aqueous cleavage of the Si-O bond of Si(CH3)3-OSi(OH)3 (a cluster model of a silylated oxide or low-k film) by water (helped by acetic acid), reactants plus 3 explicit H2O, etchant conc. 1 M, direct non-adduct route
functional: ωB97M-V/C-PCM//B3LYP-D4
remark: this method missed its lab check
Gibbs energy of the reactant complex relative to the separated reactants (25 °C): 19.8 kJ/mol
Gibbs energy of the transition state relative to the separated reactants (Si-O forms, Si-O breaks and H transfer, 25 °C): 97.8 kJ/mol
Gibbs energy of the product complex relative to the separated reactants (25 °C): 29.7 kJ/mol

CH2CCH* + O* → CHCCH* + OH* step on the (110) surface of W
functional: r²SCAN+rVV10//rev-vdW-DF2
remark: not checked against measurements
reaction energy (each species adsorbed separately): 1.03 eV

amorphous oxide with a metal composition of In:Ga:Zn = 4:1:1, O atom (neighbours Zn at 1.95 Å (which has 4 O), Zn at 1.99 Å (5 O), Zn at 2.13 Å (4 O), In at 2.14 Å (3 O); 3.32 Å from the defect) at an O vacancy holding one H (charge 0; as H on metal; the missing O was bonded to 1 In and 2 Ga; nearest metals In at 1.9 Å, Zn at 2.0 Å, In at 2.4 Å, In at 2.5 Å and Ga at 3.4 Å)
functional: HSE06 on r²SCAN geometries
remark: not checked against measurements; a learned potential made the glass; the structure isn't a minimum in HSE06; this form is never the stable one in HSE06
isotropic ¹⁷O hyperfine coupling: -31.9 MHz
principal ¹⁷O hyperfine value (smallest in size): -20.6 MHz
principal ¹⁷O hyperfine value (middle in size): -20.9 MHz
principal ¹⁷O hyperfine value (largest in size): -54.2 MHz

CH2CN adsorbed on Co(0001)
functional: rev-vdW-DF2
net Bader charge on the adsorbate: -0.85 e
work function change on adsorption (one adsorbate per 0.85 nm²): -0.36 eV
highest harmonic wavenumber of the adsorbate: 3076 cm-1

gas-phase dissociative ionization e⁻ + HfCp(OMe) → Hf(OMe)⁺ + Cp + 2 e⁻
functional: B2GP-PLYP-D3(BJ)//ωB97X-D3(BJ)
remark: not checked against measurements
thermochemical threshold energy at 0 K: 10.43 eV

methylated amorphous SiO2 with 2.8 × 10¹⁴ Si-CH3/cm² and 1.4 × 10¹⁴ OH/cm² (SiOCH model), trimethylamine adsorbed, 1.45 nm² periodic slab model
functional: r²SCAN+rVV10
remark: not checked against measurements; one patch of a glass that a learned potential made; the slab may have a lower form
molecular adsorption energy (negative if bound): -0.80 eV

an O vacancy near the interface of monoclinic HfO2(001) on amorphous SiO2, 6.0 Å into the amorphous SiO2 from interface 1, total charge 0, reaction: Si-Si + H2O → Si-OH + H-Si
functional: HISS
remark: one path at one site in one model; may include a change elsewhere in the stack; not checked against measurements
forward barrier: 2.07 eV
reverse barrier: 2.70 eV
reaction energy (final less initial state): -0.63 eV

gas-phase reaction GaF3(CO) → GaF3 + CO
functional: CCSD(T)//PBE0-D3(BJ)
bond dissociation enthalpy at 298 K: 48.3 kJ/mol

CdI2-type VI2 (space group P-3m1)
functional: RPBE//rev-vdW-DF2
remark: open d shells are described poorly without a U; only collinear orders in a small cell were searched
net magnetic moment per formula unit: 0.00 μB
largest atomic moment: 2.69 μB

a free-standing (011) film of 6 cation layers cut from polar orthorhombic (Pca21) ZrO2, polar axis c, 1×2 cell, with 1 × (O²⁻ added on the positive face and O²⁻ taken off on the negative face) per 76 Å² cell
functional: HSE06 on r²SCAN+rVV10 geometries
remark: not checked against measurements; rough, as the bare film leaves this phase
energy change from the bare film (per pair of charges put on the faces, negative if favorable): 3.057 eV

SiO2 on (001) silicon (model 2), added Cl atom (bonded to 2 Si at 2.25 to 2.26 Å with an angle of 105°; 0.2 Å into the Si from the interface) at a regular Si-Si bond with added Cl (charge +1; 1.5 Å into the Si from the interface) in a stack
functional: PBEsol ΔSCF on HSE06 geometries
remark: atoms' shifts narrowly missed their lab check; one small model of the interface; the named bond stays whole, and another breaks
core-level Cl 2p3/2 binding energy (from the valence band maximum of Si, calibrated to one measured line): 200.38 eV

the gas-phase reaction SiH3(NEt2) → SiH4 + EtN=CHMe
functional: PBE0-D3(BJ)
remark: not checked against measurements
activation enthalpy at 298 K (one step): 284.5 kJ/mol
activation entropy at 298 K and 1 bar (one step): -7 J/(mol K)

gaseous GaClI, name: chloroiodogallium
functional: ωB97X-D3(BJ)
zero-point energy: 0.046 eV

clean (0001) facet of Ru, reaction HfCp(NMe2)3 → C11H22HfN3* + H* (by C-H scission; HfCp(NMe2)3 = (cyclopentadienyl)tris(dimethylamido)hafnium) at a full inhibitor layer of butanal (bound by butanal → C4H7O* + ½ H2; 3.8 per nm²), A = 1.57 nm², P = 10 Pa
functional: transition-state theory on r²SCAN+rVV10
remark: not checked against measurements; a product has no bond to the surface, and might desorb; an unconfirmed saddle; assumes that the H is carried off; with estimated vibrations
log10 of the net rate per site in s⁻¹, ignoring competing reactions (150 °C): -10.1
log10 of the net rate per site in s⁻¹, ignoring competing reactions (250 °C): -9.5
log10 of the net rate per site in s⁻¹, ignoring competing reactions (350 °C): -9.1

polar orthorhombic (Pca21) HfO2 with Y on 3.12% of the cation sites and F on 1.56% of the anion sites, mechanically free, single SQS configuration Hf31YO63F, uniform polarization flip, spacer layers turn polar and polar layers turn into spacers
functional: DFT-r2SCAN
remark: the same calculation in r2SCAN+rVV10 missed its lab check; another path to the same state is lower; real films switch at far lower fields
intrinsic coercive field from the path's steepest slope (forward): 17.8 MV/cm
intrinsic coercive field from the path's steepest slope (backward): 14.9 MV/cm

rutile TiO2 with 1 Be substituting for Ti and 1 Be interstitial per 16 formula units, lowest arrangement found, stress-free, space group C2/m, the ideal rutile cell's axes a ≤ b, single domain at 0 K and fixed strain
functional: DFT (LDA)
remark: the same calculation in r2SCAN+rVV10 missed its lab check; the rutile cell is partly reconstructed; the rutile cell can't hold a distortion that may lower it; undoped rutile TiO2 comes out much too soft
permittivity between fields of ±1 MV/cm (along c): 170
polarization induced by 1 MV/cm (along c): 14.94 μC/cm²
energy density stored at 1 MV/cm (along c): 7.14 J/cm³